Task: estimate the PW6B95-D3(BJ)//ωB97X-D3(BJ) result for the gas-phase oxidative addition Rh(hfac)(CO)2 + SiH4 → RhH(SiH3)(hfac)(CO)2 (hfac: hexafluoroacetylacetonate) (remark: the same calculation in ωB97M-V missed its lab check on activation energies).
Answer: singlet TS enthalpy relative to isolated reactants (T = 298 K) 52.4 kJ/mol

Q: What does PW6B95-D3(BJ)//ωB97X-D3(BJ) give for the gas-phase abstraction Mo(PhEt)2 + H → Mo(cyclo[C(CHCH3)CHCHCHCHCH])(PhEt) + H2 (PhEt: ethylbenzene) (remark: the same calculation in ωB97M-V missed its lab check on activation energies)?
A: The doublet TS enthalpy relative to isolated reactants (T = 298 K) is 11.9 kJ/mol.

Q: What does ωB97M-V//PBE0-D3(BJ) give for the gas-phase reaction SiHMe(OEt)2 + H2O → SiH(OH)(OEt)2 + CH4 (remark: not checked against measurements; the barrier from the reactants' complex may be much higher)?
A: The one-step activation enthalpy at 298 K relative to the separated reactants is 162.6 kJ/mol, the one-step free-energy barrier at T = 298 K and p = 1 bar, measured from the isolated reactants is 215 kJ/mol, the one-step free-energy barrier at T = 500 K and p = 1 bar, measured from the isolated reactants is 251 kJ/mol and the one-step free-energy barrier at T = 700 K and p = 1 bar, measured from the isolated reactants is 286 kJ/mol.

Task: estimate the ωB97M-V//PBE0-D3(BJ) result for the gas-phase reaction SiMe2(NMe2)2 + HF → SiMe2F(NMe2) + HNMe2 (remark: not checked against measurements; the barrier from the reactants' complex may be much higher).
Answer: one-step activation enthalpy at 298 K relative to the separated reactants 7.6 kJ/mol, one-step free-energy barrier at T = 298 K and p = 1 bar, measured from the isolated reactants 54 kJ/mol, one-step free-energy barrier at T = 500 K and p = 1 bar, measured from the isolated reactants 86 kJ/mol and one-step free-energy barrier at T = 700 K and p = 1 bar, measured from the isolated reactants 118 kJ/mol